the barium ruthenium niobium oxide Ba$_2$RuNbO$_6$ (P4/mmm) (external pressure of 1.5 GPa) was studied in r²SCAN, where its DOS near E$_F$ (about ±0.2 eV) equals 0.113 states/eV per atom, its spin polarisation in the vicinity of the Fermi level equals -93.66 % and its maximum site-projected spin moment equals 0.602 Bohr magnetons. manganese dioxide (P4$_2$nm) (external pressure of 12 GPa) was studied in r²SCAN, where its net magnetization equals 0.0 μ_B/atom. Ru2IrAg (C2/m) was studied in SevenNet-l3i5 (machine-learned potential), where its B$_0$ equals 220 GPa. the strontium iron zirconium oxide SrFe$_2$ZrO$_6$ (P4/mmm) was studied in PBEsol, where its net magnetization equals 0.4 μ_B/atom.